monoclinic HfO2 (P21/c), Mg on Hf's site, net spin 1 μB at charge +1 and 0 μB at charge 0 by HSE06 (remark: the same atoms are lower as another defect; the host also self-traps holes; from an extrapolated curve; such barriers missed their lab check, and real ones can be far lower) → Eb,p (classical, CC diagram, q = 0 before capture) 0.04 eV, nonradiative hole capture barrier in the Marcus approximation, charge state 0 before capture 0.07 eV
gaseous Si2H4⁺, doublet, cation of: disilene by ωB97X-D3(BJ) → Hirshfeld (stockholder) charge of each SiH₂ group 0.50 e, Hirshfeld spin population ρs of each SiH₂ group 0.50
amorphous Al₂O₃ with 7.2 OH per 100 Å² of surface, MoCl5 adsorbed on a full inhibitor layer of bis(dimethylamino)dimethylsilane (bound by SiMe2(NMe2)2 + H* → SiC4H12N* + C2H7N; 1.8 per nm²), less one molecule per cell,, at a gas pressure of 10 Pa, in a 1.11 nm² simulation cell by transition-state theory on optB88-vdW//r²SCAN+rVV10 (remark: not checked against measurements; one patch of a glass that a learned potential made; the slab has a lower form; with estimated vibrations) → log₁₀ of the equilibrium fractional surface coverage of the undissociated molecule at 400 °C, reactions excluded -0.8
cleavage of free TeO(OH)⁺ into Te(OH) and O with the charge retained on the O fragment by ωB97M-V//ωB97X-D3(BJ) (remark: not checked against measurements) → ΔE of dissociation at 0 K 8.70 eV